Computed values

Formula	Space group	Theory	Calculated minimum direct energy gap [eV]	measured
GeSe2 (germanium diselenide)	Fdd2, #43	DFT (LDA)	1.380	GeSe2 (P21/c): band gap = 2.5 eV (crystalline)